Computed values

Crystal; Space group; Case; Method; Result
Y4NbN5; I4; (110) surface, 10.6 Å film; DFT-HSE06; density of states within about 0.2 eV of the Fermi energy 0.302 states/eV per atom
Al4Ge2NiY(11-20) surface; R-3m, No. 166; 10.2 Å thick layer; DFT-HSE06; density of states within about 0.2 eV of the Fermi energy 0.186 states/eV per atom
Au2CaGa2Sr; P-3m1, No. 164; -; HISS; density of states within about 0.2 eV of the Fermi energy 0.400 states/eV per atom
MnTa2W(001) surface; Pmma, No. 51; 8.8 Å thick layer; HISS+SOC; density of states within about 0.2 eV of the Fermi energy 0.447 states/eV per atom
MgSi2SrZn2; P-3m1, No. 164; -; DFT-HSE06; density of states within about 0.2 eV of the Fermi energy 0.084 states/eV per atom
Al2Ni2Zn; P-3m1, No. 164; -; DFT-r2SCAN; density of states within about 0.2 eV of the Fermi energy 0.396 states/eV per atom
Ni3Cu7; C2/m; -; DFT-PBEsol; density of states within about 0.2 eV of the Fermi energy 0.622 states/eV per atom
Ni3Rh(100) surface; I4/mmm, No. 139; 7.1 Å thick layer; vdW-DF2; "density of states within about 0.2 eV of the Fermi energy 1.829 states/eV per atom; near-EF spin polarization -39.84 %; largest on-site spin moment 0.772 μ_B"
W5Mo; C2/m; (110) surface, 9.0 Å film; DFT-HSE06; density of states within about 0.2 eV of the Fermi energy 0.471 states/eV per atom
Ba2Ga3Si; P-6m2; -; GAM; density of states within about 0.2 eV of the Fermi energy 0.786 states/eV per atom
Pt2Si2Zr(100) surface; P4/nmm, No. 129; 5.8 Å thick layer; DFT-r2SCAN; density of states within about 0.2 eV of the Fermi energy 0.554 states/eV per atom
CuFePd2(110) surface; P4/mmm, No. 123; 7.7 Å thick layer; DFT (LDA); "density of states within about 0.2 eV of the Fermi energy 0.813 states/eV per atom; largest on-site spin moment 3.096 μ_B"
In2Pd8Zn; -; (110)-oriented slab, approximately 12 Å thick, indexed in the ordered unit cell, with Cd on the outermost In sites; DFT-r2SCAN; density of states within about 0.2 eV of the Fermi energy 0.398 states/eV per atom
HfN4NbTa2; P3m1, No. 156; -; DFT-PBEsol; "density of states within about 0.2 eV of the Fermi energy 0.192 states/eV per atom; G_Hill 205.8 GPa; polycrystalline Young's modulus (Hill) 512.2 GPa; stiffness matrix element C11 626.8 GPa; stiffness matrix element C12 207.0 GPa; stiffness matrix element C13 171.0 GPa"
B19′ NiTi(001) surface; -; 13.9 Å thick layer; DFT-PBEsol; density of states within about 0.2 eV of the Fermi energy 0.803 states/eV per atom
C2HfTa(110) surface; P4/nmm, No. 129; 6.8 Å thick layer; r2SCAN+SOC; density of states within about 0.2 eV of the Fermi energy 0.245 states/eV per atom